crystal & space group & system & method & remark & result \\
\hline
zinc-blende BP & - & under uniaxial strain of +1.5% in the [111] direction & MACE-MPA-0 (machine-learned potential) & - & energy relative to the unstrained cell 2.641 meV/atom; uniaxial stress, positive in tension 4.801 GPa \\
ordered Sn0.25Si0.75 & P-4m2, tetragonal & +1.5% isotropic strain within the (001) plane & PBE & - & energy relative to the unstrained cell 4.034 meV/atom; mean in-plane stress, positive in tension 1.818 GPa \\
hcp Li & P6_3/mmc, hexagonal & under uniaxial strain of +1.5% in the [0001] direction & r2SCAN & doubtful: the k-mesh, or the interpolation on it, may be too coarse & energy relative to the unstrained cell 0.248 meV/atom; uniaxial stress, positive in tension 0.483 GPa \\
body-centered cubic V & - & +1% isotropic strain within the (001) plane & PET-MAD-S 1.6 (machine-learned potential) & - & energy relative to the unstrained cell 1.465 meV/atom; mean in-plane stress, positive in tension 1.760 GPa \\
wurtzite ZnS & P6_3mc, hexagonal & +0.8% isotropic strain within the (0001) plane & Stillinger-Weber (force field) & - & energy relative to the unstrained cell 0.732 meV/atom; mean in-plane stress, positive in tension 0.736 GPa \\
NaCl-type SrO & - & +1.5% isotropic strain within the (001) plane & PET-OMAD-S (machine-learned potential) & - & energy relative to the unstrained cell 4.398 meV/atom; mean in-plane stress, positive in tension 2.679 GPa \\
cubic BaF2 & Fm-3m, cubic & under uniaxial strain of +1.2% in the [001] direction & PBEsol & - & energy relative to the unstrained cell 0.537 meV/atom; uniaxial stress, positive in tension 0.798 GPa \\
B2NP & P-4m2, tetragonal & -1% isotropic strain within the (001) plane & PET-MAD-S 1.6+D3(BJ) (machine-learned potential) & - & energy relative to the unstrained cell 2.531 meV/atom; mean in-plane stress, positive in tension -4.766 GPa \\
ZnGeN2 & R-3m & -2.4% biaxial strain in the (0001) plane & PBE & - & energy relative to the unstrained cell 17.82 meV/atom; mean in-plane stress, positive in tension -12.46 GPa \\
Cu & - & +1.5% isotropic strain within the (001) plane & SevenNet-l3i5 (machine-learned potential) & - & energy relative to the unstrained cell 1.527 meV/atom; mean in-plane stress, positive in tension 1.307 GPa \\
spinel Mg2GeO4 & - & +1.5% isotropic strain within the (001) plane & rigid-ion Morse (force field) & - & energy relative to the unstrained cell 3.573 meV/atom; mean in-plane stress, positive in tension 3.586 GPa \\
ScAl2N3 & I-4m2, tetragonal & [110] axis strained by -1.5%, remaining dimensions unchanged & PBEsol & - & energy relative to the unstrained cell 2.012 meV/atom; uniaxial stress, positive in tension -3.526 GPa \\
CdTe & - & under biaxial strain of +3.6% in the (001) plane, other dimensions fixed & Stillinger-Weber (force field) & - & energy relative to the unstrained cell 16.94 meV/atom; mean in-plane stress, positive in tension 2.057 GPa \\
ScAuGe & P6_3mc, hexagonal & -0.5% isotropic strain within the (0001) plane & PBEsol & - & energy relative to the unstrained cell 0.794 meV/atom; mean in-plane stress, positive in tension -1.410 GPa \\
MgO & - & [001], [110] shear strain component = +3% & rigid-ion Morse (force field) & - & energy relative to the unstrained cell 2.814 meV/atom; shear stress 3.155 GPa \\
ZnSiN2 & P3m1 & +2% biaxial strain in the (10-10) plane & PET-OMAD-S (machine-learned potential) & - & energy relative to the unstrained cell 9.259 meV/atom; mean in-plane stress, positive in tension 6.895 GPa \\
GaBP2 & P-4m2, tetragonal & +1% isotropic strain within the (001) plane & SevenNet-l3i5 (machine-learned potential) & - & energy relative to the unstrained cell 1.765 meV/atom; mean in-plane stress, positive in tension 1.886 GPa \\
body-centered cubic Rb & - & -0.8% isotropic strain within the (001) plane & r2SCAN & doubtful: the k-mesh, or the interpolation on it, may be too coarse & energy relative to the unstrained cell -0.066 meV/atom; mean in-plane stress, positive in tension 0.003 GPa \\
alpha-GeTe & R3m, rhombohedral & +2% isotropic strain within the (0001) plane & PET-OMAD-S (machine-learned potential) & - & energy relative to the unstrained cell 4.644 meV/atom; mean in-plane stress, positive in tension 1.396 GPa \\
K2PdBr4 & P4/mmm & +1% uniaxial strain along [001] & LDA & - & energy relative to the unstrained cell 0.217 meV/atom; uniaxial stress, positive in tension 0.221 GPa \\
ordered Ge0.25Si0.75 & P-4m2, tetragonal & under biaxial strain of -2.4% in the (001) plane, other dimensions fixed & r2SCAN & - & energy relative to the unstrained cell 17.07 meV/atom; mean in-plane stress, positive in tension -5.761 GPa \\
wurtzite GeC & P63mc & -1% biaxial strain in the (0001) plane & GFN1-xTB (tight binding) & - & energy relative to the unstrained cell 3.115 meV/atom; mean in-plane stress, positive in tension -4.074 GPa \\
MgAl2O4 spinel & - & under uniaxial strain of -3% in the [001] direction & PBEsol & - & energy relative to the unstrained cell 4.110 meV/atom; uniaxial stress, positive in tension -4.293 GPa \\
CsCl-type CoAl & - & under uniaxial strain of +1.5% in the [110] direction & EAM (force field) & - & energy relative to the unstrained cell 2.104 meV/atom; uniaxial stress, positive in tension 4.169 GPa \\
SnSi5 & I-4m2, tetragonal & -1.5% isotropic strain within the (001) plane & LAK & - & energy relative to the unstrained cell 5.393 meV/atom; mean in-plane stress, positive in tension -2.562 GPa \\
B2 LuAu & Pm-3m & +1.5% biaxial strain in the (001) plane & PBEsol & doubtful & energy relative to the unstrained cell 5.184 meV/atom \\
B1 BaTe & - & under uniaxial strain of +1.5% in the [110] direction & MACE-MPA-0 (machine-learned potential) & - & energy relative to the unstrained cell 1.230 meV/atom; uniaxial stress, positive in tension 0.593 GPa \\
rock-salt NaBr & Fm-3m, cubic & [001] axis strained by +2%, remaining dimensions unchanged & WC & - & energy relative to the unstrained cell 1.276 meV/atom; uniaxial stress, positive in tension 0.774 GPa \\
gahnite (ZnAl2O4) & - & under uniaxial strain of +0.8% in the [001] direction & rigid-ion Morse (force field) & - & energy relative to the unstrained cell 0.257 meV/atom; uniaxial stress, positive in tension 1.114 GPa \\
B2AsSb & P-4m2, tetragonal & -1.5% isotropic strain within the (001) plane & LDA & - & energy relative to the unstrained cell 6.173 meV/atom; mean in-plane stress, positive in tension -4.233 GPa \\
Lu & P6_3/mmc, hexagonal & [0001] axis strained by +2%, remaining dimensions unchanged & PET-OMAD-S (machine-learned potential) & - & energy relative to the unstrained cell 3.238 meV/atom; uniaxial stress, positive in tension 1.887 GPa \\
GaBNAs & P-6m2, hexagonal & -1% isotropic strain within the (0001) plane & LDA & - & energy relative to the unstrained cell 5.657 meV/atom; mean in-plane stress, positive in tension -5.937 GPa \\